First-principles data

Crystal & Symmetry & System & Theory & Remark & Result \\
\hline
Pb$_{2}$SnS$_{2}$Se & P-3m1, No. 164 & - & PBEsol & - & K$_{0}$ 58 GPa \\
La$_{4}$SnAsS$_{2}$ & P2/m, No. 10 & neutral interstitial hydrogen atom, calculated in a cell of 32 atoms & HSE06 & - & DOS within ~0.4 eV of E$_{F}$ 0.239 states/eV per atom \\
Zr$_{3}$GeO(110) slab & Cmcm, No. 63 & 13.4 Å thick & LDA & - & work function φ 3.8 eV \\
Mg$_{2}$RhCoSb$_{2}$ & C2/c, No. 15 & iron atom occupying a rhodium lattice site, 1 in every 4 substituted & PBEsol & - & unit-cell parameter a 8.448 angstrom; length of lattice vector b 12.35 angstrom; lattice parameter c 5.972 angstrom; mean distance between the dopant and its 12 nearest neighbours 2.784 angstrom; volumetric strain based on volume per atom -0.589 % \\
Au$_{8}$ZnAl$_{2}$(001) slab & P-1, No. 2 & 19.8 Å thick & SOGGA & doubtful: it includes the strain energy of another functional's geometry & surface energy 1.2 J/m^2 \\
NbPt$_{2}$Pd$_{6}$(001) slab & C2/m, No. 12 & 11.8 Å thick & HSE06 & doubtful: it includes the strain energy of another functional's geometry & surface energy 1.5 J/m^2 \\
GaAl$_{6}$As$_{6}$Sb & R3m, No. 160 & neutral antisite antimony on the arsenic sublattice (site 1 of 6), pure-element reservoirs, 42-atom supercell & r2SCAN & - & E$_{form}$ 0.7 eV \\
Ti$_{2}$CoGe & Pmc2$_{1}$, No. 26 & - & PET-OMat-S (machine-learned potential) & - & formation energy per atom -0.5 eV per atom \\
VIr$_{2}$Zn(110) slab & P4/mmm, No. 123 & 3.9 Å thick & r²SCAN+SOC & - & DOS within ~0.2 eV of E$_{F}$ 0.685 states/eV per atom \\
Co$_{3}$Ag$_{2}$Cu$_{2}$(11-20) slab & R3m, No. 160 & 5.2 Å thick & PBEsol & - & total magnetic moment per atom 0.7 μ_B/atom \\
Zr$_{4}$InC$_{2}$Se & P-6m2, No. 187 & neutral vacant zirconium site (site 1 of 2), pure-element reservoirs, 32-atom supercell & HSE06 & doubtful: it includes the strain energy of another functional's geometry & E$_{form}$ 4.9 eV \\
InNiO3 & R3c & (11-20) surface, 7.8 Å film & PBEsol & - & maximum local spin moment 0.879 μ_B \\